Computed values

## (112̄0)-oriented ordered Zr₀.₅Ti₀.₅B₂ surface in P6/mmm, No. 191, t_film = 4.6 Å
PBEsol results
work function φ: 4.27 eV

## (110)-oriented Zr₆C₃O₂ surface in C2/m, No. 12, t_film = 4.7 Å
r2SCAN results
work function φ: 3.30 eV

## Sc₂PTe₂ in R3̄m, No. 166, 2D sheet, 3-layer
vdW-DF-C09 results
work function φ: 5.59 eV

## (110)-oriented Ir₄Pt₅ surface in I4/mmm, No. 139, t_film = 11.7 Å
HSE06 results
work function φ: 5.77 eV

## (100)-oriented TaCo₄Ga₃ surface in I4/mmm, No. 139, t_film = 10.2 Å
PBEsol results
work function φ: 4.78 eV

## SrAg₅In, (100) surface slab, film thickness ~7 Å
PBEsol results
work function φ: 4.06 eV

## (100)-oriented V₅Ru₂ surface in C2/m, No. 12, t_film = 9.3 Å
HISS results
work function φ: 3.84 eV

## (001)-oriented Lu₅Ir₂ surface in C2/c, No. 15, t_film = 3.5 Å
PBEsol results
work function φ: 2.84 eV

## (110)-oriented Ir₃Pt surface in P4/mmm, No. 123, t_film = 5.8 Å
HSE06 results
work function φ: 5.54 eV

## HfPt4S2Se8, Br substituting for Se (site 6 of 8) in a sheet, 1 in 16
r2SCAN results
remark: doubtful
work function φ: 4.86 eV

## (001)-oriented FePd₅Cu₆ surface in Immm, No. 71, t_film = 5.7 Å
r2SCAN results
work function φ: 4.80 eV

## (112̄0)-oriented La₄Zn₃Ga surface in R3̄m, No. 166, t_film = 13.1 Å
HSE06 results
remark: doubtful: the cell's symmetry or starting geometry may have kept it from a lower structure
work function φ: 3.08 eV

## SrRh2Zn2 in I4/mmm, (100) surface, 10.6 Å film
r²SCAN+D3(BJ)-ATM results
work function φ: 3.92 eV

## (110)-oriented MgAu₂Bi surface in P4/mmm, No. 123, t_film = 4.8 Å
HSE06 results
work function φ: 3.84 eV

## (100)-oriented RuFeIr₃ surface in C2/m, No. 12, t_film = 9.7 Å
TM results
work function φ: 4.99 eV

## (110)-oriented half-Heusler HfPtPb surface, t_film = 11.3 Å
LDA results
work function φ: 4.52 eV

## (001)-oriented CaZnSn surface in Pnma, No. 62, t_film = 15.9 Å
r²SCAN+SOC results
remark: doubtful
work function φ: 2.46 eV

## (100)-oriented Cu₂Zn₃ surface in Fdd2, No. 43, t_film = 8.7 Å
r2SCAN results
work function φ: 4.65 eV

## (010)-oriented LiLa₂ReO₆ surface in P2₁/c, No. 14, t_film = 11.3 Å
PBEsol results
remark: doubtful
work function φ: 3.85 eV

## CuBi, In substituting for Bi (11-fold site) in a sheet, 1 in 16
HSE06 results
remark: doubtful
work function φ: 4.01 eV

## (100)-oriented Ta₂NiGe surface in P2₁/m, No. 11, t_film = 9.6 Å
r2SCAN results
work function φ: 3.65 eV

## (010)-oriented TaW surface in P1̄, No. 2, t_film = 10.5 Å
PBEsol results
work function φ: 4.23 eV

## ZrAg4, (001) film, about 14 Å thick ({110} on the underlying cubic axes), with Au for the outermost Ag
HSE12+SOC results
work function φ: 3.91 eV

## Ca5Ag4Zn in P4/mmm, (110) surface, 10.3 Å film
HSE06 results
work function φ: 2.89 eV

## (010)-oriented Rh₆CuAl₅ surface in Cmmm, No. 65, t_film = 6.3 Å
PBEsol results
work function φ: 4.93 eV

## (100)-oriented BaZn₂AlGe surface in I4mm, No. 107, t_film = 13.3 Å
HSE06 results
work function φ: 3.25 eV

## ZrCoGa2 in Cmcm, (010) surface, 9.4 Å film
r2SCAN results
work function φ: 3.61 eV

## (001)-oriented ScPdGa surface in Pnma, No. 62, t_film = 3.7 Å
PBEsol results
work function φ: 4.36 eV

## Cs2BiF6 in Fm-3m, (110) surface, 9.9 Å film
HSE06 results
work function φ: 5.84 eV

## (101̄0)-oriented Sc₄AgZn₂Al surface in R3̄m, No. 166, t_film = 5.5 Å
HSE06 results
work function φ: 3.24 eV

## (100)-oriented CaScPt₂Al surface in I4̄m2, No. 119, t_film = 10.4 Å
r2SCAN results
work function φ: 3.45 eV

## (100)-oriented Ba₃Sn₂ surface in P4₃2₁2, No. 96, t_film = 6.5 Å
r2SCAN results
work function φ: 2.31 eV